First-principles data

- tetragonal Co5IrNi2Si4 [I-42m]: RPA@r2SCAN energy of mixing ΔE_mix (reference states: Ir3NiSi2 and Co3NiSi2, both in space group P-4m2) 1.407 meV/atom